Relaxed structures from a DFT study of Si on Sb's site at the Ga core of the 30° Shockley partial in GaSb (F-43m)

They can include metastable forms and reference structures, such as a clean host or a free molecule. Learned potentials proposed many of the starting structures, and made any amorphous part.

The defect in the perfect supercell (Ga288Sb287Si, charge +1), relaxed in r2SCAN:
576
Lattice="22.5373 -21.2484 0 22.5373 21.2484 0 0 0 17.3492" pbc="T T T"
Sb 22.537 -18.593 -0.002
Ga 25.04 -17.706 0
Sb 17.53 -15.052 -0.001
Sb 25.044 -15.049 -0.001
Ga 20.034 -14.167 0.001
Ga 27.548 -14.161 -0.001
Sb 12.522 -11.509 0
Sb 20.035 -11.509 0
Sb 27.555 -11.506 -0.001
Ga 15.026 -10.624 0.001
Ga 22.54 -10.626 0.001
Sb 15.027 -7.966 0
Sb 22.544 -7.968 0.002
Ga 10.015 -7.083 0
Ga 17.532 -7.082 0.002
Ga 25.051 -7.088 0.001
Sb 10.017 -4.424 -0.001
Sb 17.532 -4.423 0.001
Sb 25.05 -4.43 0.002
Ga 5.005 -3.542 -0.001
Ga 12.52 -3.539 0
Ga 20.037 -3.542 0.003
Sb 5.007 -0.883 -0.002
Sb 12.521 -0.88 0
Sb 20.036 -0.884 0.002
Sb 27.553 -0.892 0.002
Sb 35.06 -0.897 -0.002
Ga 7.51 0.004 -0.001
Ga 15.024 0.006 0.002
Ga 22.542 -0.002 0.003
Ga 30.058 -0.012 0.001
Ga 37.559 -0.009 -0.002
Sb 30.055 2.649 0.002
Sb 7.513 2.662 -0.001
Sb 15.024 2.665 0
Sb 22.54 2.656 0.003
Sb 37.563 2.651 -0.001
Ga 17.529 3.547 0.002
Ga 25.045 3.537 0.003
Ga 32.557 3.535 0.001
Ga 40.065 3.538 0
Ga 10.015 3.551 0
Sb 17.526 6.204 0
Sb 25.043 6.196 0.002
Sb 32.556 6.195 0.001
Ga 20.03 7.085 0.003
Ga 27.547 7.078 0.002
Ga 35.059 7.08 0.001
Sb 20.029 9.742 0
Sb 27.546 9.737 0
Ga 15.005 10.637 0.005
Ga 22.532 10.623 0.001
Ga 30.049 10.621 0.001
Sb 22.532 13.281 -0.001
Sb 30.049 13.28 -0.001
Ga 25.035 14.163 0
Ga 20.023 17.702 -0.001
Ga 22.533 21.246 -0.001
Sb 33.793 -7.958 2.12
Ga 28.829 -7.094 2.149
Ga 31.321 -3.573 2.148
Ga 21.284 -17.708 2.168
Sb 21.287 -15.05 2.168
Sb 28.8 -15.046 2.168
Ga 16.278 -14.167 2.169
Ga 23.791 -14.165 2.168
Sb 16.279 -11.508 2.168
Sb 23.795 -11.508 2.169
Sb 31.31 -11.499 2.161
Ga 11.269 -10.626 2.17
Ga 18.783 -10.624 2.17
Ga 26.3 -10.625 2.167
Sb 11.269 -7.966 2.168
Sb 18.785 -7.966 2.17
Sb 26.316 -7.968 2.164
Ga 13.774 -7.082 2.17
Ga 21.291 -7.084 2.171
Ga 36.301 -7.103 2.156
Sb 6.259 -4.426 2.167
Sb 13.774 -4.423 2.168
Sb 21.291 -4.426 2.17
Sb 28.809 -4.435 2.167
Sb 36.306 -4.438 2.16
Ga 38.805 -3.55 2.166
Ga 8.762 -3.54 2.168
Ga 16.278 -3.539 2.17
Ga 23.797 -3.546 2.171
Sb 1.25 -0.886 2.167
Sb 8.764 -0.881 2.167
Sb 16.278 -0.88 2.169
Sb 23.795 -0.887 2.171
Sb 31.311 -0.907 2.164
Sb 38.813 -0.89 2.167
Ga 3.753 0 2.168
Ga 11.267 0.005 2.169
Ga 18.783 0.002 2.172
Ga 26.3 -0.007 2.171
Ga 33.809 -0.011 2.166
Ga 41.315 -0.004 2.167
Sb 33.809 2.65 2.169
Sb 3.756 2.658 2.168
Sb 11.268 2.664 2.167
Sb 18.782 2.66 2.17
Sb 26.298 2.652 2.171
Sb 41.319 2.655 2.168
Ga 6.259 3.545 2.168
Ga 21.287 3.541 2.173
Ga 28.802 3.534 2.171
Ga 36.311 3.536 2.168
Ga 13.769 3.556 2.166
Sb 13.766 6.215 2.16
Sb 21.285 6.199 2.17
Sb 28.8 6.194 2.17
Sb 36.312 6.196 2.168
Ga 8.765 7.093 2.167
Ga 16.272 7.089 2.17
Ga 23.789 7.081 2.172
Ga 31.303 7.078 2.17
Sb 16.271 9.745 2.165
Sb 23.788 9.739 2.168
Sb 31.303 9.738 2.168
Ga 11.281 10.635 2.157
Ga 18.773 10.625 2.169
Ga 26.292 10.621 2.17
Sb 18.764 13.282 2.159
Sb 26.291 13.279 2.168
Ga 21.27 14.162 2.165
Ga 28.794 14.164 2.169
Sb 21.28 16.82 2.166
Ga 23.783 17.704 2.167
Sb 22.537 -18.592 4.336
Ga 25.04 -17.707 4.337
Sb 17.531 -15.051 4.337
Sb 25.043 -15.05 4.337
Ga 20.035 -14.166 4.338
Ga 27.547 -14.165 4.338
Sb 12.522 -11.509 4.337
Sb 20.037 -11.508 4.337
Sb 27.552 -11.508 4.337
Ga 15.026 -10.624 4.338
Ga 22.542 -10.625 4.338
Ga 30.058 -10.627 4.333
Sb 15.028 -7.965 4.338
Sb 22.549 -7.968 4.337
Sb 30.059 -7.969 4.334
Ga 10.015 -7.083 4.337
Ga 17.533 -7.082 4.34
Ga 25.057 -7.088 4.334
Ga 32.568 -7.096 4.316
Sb 10.016 -4.424 4.336
Sb 17.532 -4.423 4.338
Sb 25.051 -4.43 4.339
Sb 32.559 -4.436 4.334
Sb 40.063 -4.428 4.335
Ga 27.557 -3.551 4.337
Ga 35.062 -3.553 4.332
Ga 5.004 -3.542 4.336
Ga 12.52 -3.539 4.338
Ga 20.038 -3.542 4.34
Sb 5.007 -0.884 4.336
Sb 12.52 -0.88 4.337
Sb 20.037 -0.884 4.34
Sb 27.553 -0.892 4.338
Sb 35.061 -0.892 4.336
Sb 42.569 -0.886 4.335
Ga 7.51 0.002 4.337
Ga 15.024 0.007 4.338
Ga 22.542 -0.003 4.341
Ga 30.06 -0.016 4.334
Ga 37.562 -0.006 4.337
Sb 30.056 2.645 4.337
Sb 7.512 2.659 4.337
Sb 15.023 2.666 4.335
Sb 22.54 2.655 4.341
Sb 37.564 2.654 4.337
Ga 10.015 3.547 4.338
Ga 17.528 3.545 4.339
Ga 25.045 3.537 4.34
Ga 32.557 3.534 4.338
Ga 40.067 3.539 4.337
Sb 10.017 6.204 4.336
Sb 17.527 6.202 4.337
Sb 25.043 6.195 4.339
Sb 32.556 6.194 4.338
Ga 12.52 7.09 4.338
Ga 20.031 7.084 4.339
Ga 27.547 7.077 4.34
Ga 35.059 7.08 4.338
Sb 12.518 9.746 4.333
Sb 20.03 9.741 4.337
Sb 27.546 9.736 4.338
Ga 15.023 10.624 4.339
Ga 22.533 10.623 4.338
Ga 30.049 10.621 4.338
Sb 15.019 13.281 4.333
Sb 22.529 13.281 4.333
Sb 30.048 13.28 4.337
Ga 17.521 14.161 4.336
Ga 25.034 14.163 4.336
Sb 25.038 16.821 4.335
Ga 20.027 17.704 4.337
Ga 22.534 21.247 4.337
Ga 21.285 -17.708 6.505
Sb 21.287 -15.05 6.506
Sb 28.799 -15.048 6.506
Ga 16.279 -14.166 6.506
Ga 23.791 -14.165 6.506
Sb 16.279 -11.508 6.506
Sb 23.794 -11.508 6.507
Sb 31.304 -11.505 6.507
Ga 11.269 -10.626 6.507
Ga 18.784 -10.624 6.507
Ga 26.3 -10.627 6.508
Sb 11.269 -7.967 6.505
Sb 18.789 -7.966 6.507
Sb 26.303 -7.969 6.508
Sb 33.804 -7.966 6.507
Ga 13.773 -7.082 6.507
Ga 21.296 -7.084 6.508
Ga 28.81 -7.091 6.508
Ga 36.309 -7.09 6.507
Sb 6.258 -4.426 6.504
Sb 13.774 -4.423 6.505
Sb 21.292 -4.426 6.507
Sb 28.806 -4.432 6.508
Sb 36.309 -4.43 6.506
Ga 31.312 -3.555 6.507
Ga 8.762 -3.541 6.506
Ga 16.278 -3.537 6.507
Ga 23.798 -3.547 6.51
Ga 38.812 -3.548 6.506
Sb 1.25 -0.885 6.505
Sb 8.763 -0.882 6.505
Sb 16.277 -0.878 6.507
Sb 23.796 -0.888 6.508
Sb 31.308 -0.894 6.508
Sb 38.814 -0.888 6.506
Ga 3.753 0 6.505
Ga 11.267 0.004 6.507
Ga 18.783 0.002 6.509
Ga 26.302 -0.008 6.509
Ga 33.811 -0.009 6.507
Ga 41.316 -0.003 6.505
Sb 3.756 2.657 6.505
Sb 11.268 2.662 6.506
Sb 18.781 2.66 6.507
Sb 26.298 2.651 6.508
Sb 33.809 2.651 6.507
Sb 41.319 2.655 6.505
Ga 6.259 3.543 6.506
Ga 13.771 3.547 6.507
Ga 21.286 3.541 6.51
Ga 28.804 3.53 6.508
Ga 36.312 3.537 6.507
Sb 13.771 6.205 6.508
Sb 21.285 6.199 6.507
Sb 28.801 6.19 6.507
Sb 36.312 6.197 6.506
Ga 8.766 7.086 6.507
Ga 16.275 7.085 6.508
Ga 23.789 7.081 6.509
Ga 31.303 7.078 6.507
Sb 16.275 9.742 6.508
Sb 23.787 9.739 6.506
Sb 31.303 9.737 6.506
Ga 11.272 10.625 6.507
Ga 18.778 10.624 6.508
Ga 26.291 10.621 6.507
Sb 18.776 13.281 6.506
Sb 26.288 13.28 6.505
Ga 21.279 14.163 6.506
Ga 28.792 14.164 6.506
Sb 21.282 16.821 6.505
Ga 23.785 17.705 6.505
Sb 22.537 -18.592 8.674
Ga 25.041 -17.707 8.675
Sb 17.531 -15.05 8.674
Sb 25.043 -15.05 8.675
Ga 20.035 -14.166 8.676
Ga 27.547 -14.164 8.677
Sb 12.522 -11.509 8.674
Sb 20.037 -11.508 8.675
Sb 27.552 -11.507 8.677
Ga 15.026 -10.624 8.675
Ga 22.542 -10.625 8.677
Ga 30.058 -10.627 8.684
Sb 15.028 -7.965 8.674
Sb 22.549 -7.967 8.678
Sb 30.059 -7.969 8.68
Ga 10.015 -7.083 8.674
Ga 17.533 -7.081 8.675
Ga 25.057 -7.088 8.684
Ga 32.566 -7.095 8.699
Sb 10.016 -4.424 8.674
Sb 17.532 -4.423 8.675
Sb 25.051 -4.43 8.678
Sb 32.559 -4.435 8.68
Sb 40.063 -4.428 8.676
Ga 27.557 -3.551 8.682
Ga 35.063 -3.553 8.683
Ga 5.004 -3.542 8.674
Ga 12.52 -3.539 8.675
Ga 20.038 -3.542 8.677
Sb 5.007 -0.884 8.674
Sb 12.52 -0.88 8.675
Sb 20.037 -0.883 8.676
Sb 27.553 -0.892 8.678
Sb 35.061 -0.892 8.677
Sb 42.569 -0.886 8.674
Ga -0.003 -0.001 8.675
Ga 7.51 0.002 8.675
Ga 15.024 0.007 8.678
Ga 22.542 -0.003 8.678
Ga 30.06 -0.016 8.683
Ga 37.562 -0.006 8.676
Sb 30.056 2.645 8.678
Sb 7.512 2.66 8.675
Sb 15.023 2.666 8.678
Sb 22.54 2.655 8.677
Sb 37.564 2.654 8.675
Ga 10.015 3.547 8.676
Ga 17.528 3.545 8.678
Ga 25.045 3.537 8.678
Ga 32.557 3.534 8.677
Ga 40.067 3.539 8.675
Sb 10.017 6.204 8.677
Sb 17.527 6.202 8.678
Sb 25.043 6.195 8.676
Sb 32.556 6.194 8.675
Ga 12.52 7.09 8.679
Ga 20.031 7.084 8.678
Ga 27.547 7.078 8.676
Ga 35.059 7.08 8.675
Sb 12.518 9.746 8.68
Sb 20.03 9.742 8.678
Sb 27.546 9.737 8.674
Ga 15.022 10.625 8.678
Ga 22.534 10.623 8.676
Ga 30.049 10.622 8.675
Sb 15.019 13.282 8.679
Sb 22.529 13.281 8.677
Sb 30.048 13.28 8.673
Ga 17.522 14.161 8.678
Ga 25.034 14.163 8.676
Sb 25.038 16.821 8.673
Ga 20.028 17.704 8.675
Ga 21.285 -17.708 10.843
Sb 21.287 -15.05 10.844
Sb 28.8 -15.046 10.845
Ga 16.278 -14.167 10.844
Ga 23.791 -14.165 10.845
Sb 16.279 -11.508 10.843
Sb 23.794 -11.508 10.845
Ga 11.269 -10.626 10.844
Ga 18.783 -10.624 10.844
Ga 26.3 -10.625 10.849
Sb 11.269 -7.966 10.842
Sb 18.785 -7.966 10.844
Ga 13.774 -7.082 10.844
Ga 21.291 -7.084 10.846
Sb 6.259 -4.425 10.842
Sb 13.774 -4.423 10.843
Sb 21.291 -4.426 10.845
Sb 28.809 -4.434 10.849
Ga 8.762 -3.54 10.844
Ga 16.278 -3.539 10.845
Ga 23.797 -3.546 10.848
Ga 38.805 -3.55 10.846
Sb 1.25 -0.886 10.843
Sb 8.764 -0.881 10.843
Sb 16.278 -0.88 10.844
Sb 23.795 -0.887 10.846
Sb 38.813 -0.89 10.844
Ga 3.753 0 10.843
Ga 11.267 0.005 10.845
Ga 18.783 0.002 10.846
Ga 26.3 -0.007 10.848
Ga 33.809 -0.011 10.848
Ga 41.315 -0.004 10.843
Sb 3.756 2.658 10.843
Sb 11.268 2.664 10.845
Sb 18.782 2.66 10.845
Sb 26.298 2.652 10.845
Sb 33.809 2.65 10.844
Sb 41.319 2.655 10.843
Ga 6.259 3.545 10.844
Ga 21.287 3.541 10.847
Ga 28.802 3.534 10.846
Ga 36.311 3.536 10.845
Ga 13.769 3.556 10.849
Sb 21.285 6.199 10.845
Sb 28.8 6.194 10.844
Sb 36.312 6.196 10.843
Ga 8.765 7.094 10.847
Ga 16.273 7.09 10.847
Ga 23.789 7.081 10.846
Ga 31.303 7.079 10.844
Sb 16.27 9.746 10.85
Sb 23.788 9.739 10.844
Sb 31.303 9.738 10.843
Ga 18.773 10.625 10.847
Ga 26.292 10.621 10.844
Sb 26.291 13.28 10.843
Ga 21.27 14.163 10.847
Ga 28.794 14.164 10.843
Sb 21.28 16.821 10.844
Ga 23.784 17.705 10.843
Sb 31.31 -11.499 10.855
Sb 26.316 -7.968 10.852
Sb 33.793 -7.957 10.893
Ga 28.83 -7.094 10.868
Ga 36.301 -7.102 10.857
Sb 36.306 -4.437 10.854
Ga 31.321 -3.572 10.867
Sb 31.311 -0.907 10.852
Sb 13.766 6.216 10.855
Ga 11.281 10.636 10.858
Sb 18.764 13.283 10.853
Sb 22.537 -18.593 13.011
Ga 25.04 -17.706 13.013
Sb 17.53 -15.051 13.012
Sb 25.044 -15.049 13.012
Ga 20.034 -14.166 13.013
Ga 27.548 -14.161 13.015
Sb 12.522 -11.509 13.012
Sb 20.036 -11.508 13.012
Sb 27.554 -11.506 13.014
Ga 15.026 -10.624 13.012
Ga 22.54 -10.625 13.014
Ga 30.056 -10.614 13.031
Sb 15.027 -7.965 13.012
Sb 22.544 -7.968 13.013
Sb 30.108 -7.959 13.028
Ga 10.015 -7.083 13.012
Ga 17.532 -7.082 13.013
Ga 25.051 -7.088 13.016
Sb 32.566 -4.484 13.027
Sb 10.017 -4.424 13.011
Sb 17.532 -4.423 13.012
Sb 25.051 -4.43 13.015
Sb 40.059 -4.431 13.014
Ga 27.559 -3.553 13.021
Ga 35.05 -3.558 13.03
Ga 5.005 -3.541 13.011
Ga 12.52 -3.539 13.012
Ga 20.037 -3.542 13.014
Sb 5.007 -0.883 13.011
Sb 12.521 -0.88 13.012
Sb 20.037 -0.884 13.014
Sb 27.553 -0.892 13.015
Sb 35.06 -0.896 13.014
Sb 42.567 -0.888 13.011
Ga 7.51 0.004 13.012
Ga 15.024 0.006 13.014
Ga 22.542 -0.002 13.015
Ga 30.058 -0.012 13.016
Ga 37.559 -0.008 13.014
Sb 30.055 2.649 13.013
Sb 7.513 2.662 13.012
Sb 15.024 2.665 13.013
Sb 22.54 2.656 13.015
Sb 37.563 2.652 13.012
Ga 17.529 3.547 13.015
Ga 25.045 3.538 13.015
Ga 32.557 3.535 13.014
Ga 40.065 3.538 13.012
Ga 10.015 3.552 13.014
Sb 10.018 6.21 13.015
Sb 17.527 6.204 13.015
Sb 25.043 6.196 13.014
Sb 32.556 6.195 13.012
Ga 12.513 7.119 13.024
Ga 20.031 7.085 13.014
Ga 27.547 7.078 13.014
Ga 35.059 7.08 13.012
Sb 20.029 9.742 13.014
Sb 27.546 9.737 13.012
Ga 15.005 10.637 13.012
Ga 22.532 10.623 13.013
Ga 30.049 10.622 13.012
Sb 22.532 13.281 13.012
Sb 30.049 13.28 13.011
Ga 17.492 14.158 13.023
Ga 25.036 14.164 13.012
Sb 25.039 16.822 13.01
Ga 20.023 17.702 13.013
Ga 22.533 21.246 13.012
Sb 12.498 9.776 13.051
Sb 14.985 13.291 13.051
Ga 32.666 -7.166 13.2
Ga 21.281 -17.711 15.18
Sb 21.285 -15.053 15.18
Sb 28.81 -15.035 15.181
Ga 16.278 -14.167 15.181
Ga 23.789 -14.167 15.181
Sb 16.279 -11.508 15.18
Sb 23.793 -11.51 15.181
Sb 31.347 -11.474 15.182
Ga 11.269 -10.626 15.181
Ga 18.783 -10.624 15.181
Ga 26.297 -10.626 15.182
Ga 33.804 -10.399 15.182
Sb 11.269 -7.966 15.179
Sb 18.786 -7.966 15.181
Sb 26.306 -7.969 15.182
Si 33.809 -7.971 15.182
Ga 36.094 -7.163 15.181
Ga 13.774 -7.082 15.181
Ga 21.291 -7.084 15.183
Ga 28.818 -7.104 15.183
Sb 36.294 -4.483 15.181
Sb 6.259 -4.426 15.179
Sb 13.774 -4.423 15.18
Sb 21.29 -4.426 15.182
Sb 28.815 -4.439 15.183
Ga 31.326 -3.56 15.183
Ga 38.785 -3.568 15.181
Ga 8.762 -3.54 15.181
Ga 16.278 -3.539 15.182
Ga 23.797 -3.546 15.184
Sb 1.252 -0.884 15.179
Sb 8.764 -0.881 15.179
Sb 16.278 -0.88 15.181
Sb 23.795 -0.887 15.183
Sb 31.308 -0.898 15.182
Sb 38.806 -0.903 15.18
Ga 3.755 0.003 15.18
Ga 11.267 0.005 15.181
Ga 18.783 0.002 15.184
Ga 26.3 -0.007 15.184
Ga 33.808 -0.009 15.182
Ga 41.308 -0.011 15.18
Sb 41.316 2.65 15.18
Sb 3.76 2.662 15.18
Sb 11.268 2.664 15.181
Sb 18.782 2.66 15.182
Sb 26.298 2.652 15.183
Sb 33.809 2.652 15.181
Ga 21.287 3.542 15.185
Ga 28.802 3.534 15.183
Ga 36.311 3.537 15.181
Ga 6.263 3.554 15.181
Ga 13.771 3.553 15.182
Sb 13.769 6.211 15.182
Sb 21.285 6.199 15.182
Sb 28.8 6.193 15.182
Sb 36.312 6.196 15.18
Ga 8.775 7.117 15.182
Ga 16.272 7.095 15.183
Ga 23.789 7.081 15.184
Ga 31.303 7.078 15.182
Sb 23.788 9.739 15.181
Sb 31.303 9.738 15.18
Sb 16.264 9.751 15.182
Ga 18.768 10.625 15.182
Ga 26.291 10.621 15.181
Sb 18.77 13.282 15.181
Sb 26.291 13.28 15.18
Ga 21.274 14.163 15.181
Ga 28.795 14.164 15.181
Sb 21.281 16.821 15.179
Ga 23.784 17.706 15.18
Ga 32.664 -7.167 17.166
Ga 30.057 -10.614 17.336
Sb 30.107 -7.96 17.336
Sb 32.567 -4.485 17.336
Sb 40.059 -4.432 17.345
Ga 27.558 -3.552 17.347
Ga 35.05 -3.559 17.335
Sb 42.567 -0.888 17.347
Sb 10.018 6.209 17.347
Ga 12.514 7.118 17.342
Sb 12.498 9.776 17.311
Sb 14.985 13.291 17.311
Ga 17.492 14.158 17.341
Sb 25.039 16.822 17.347
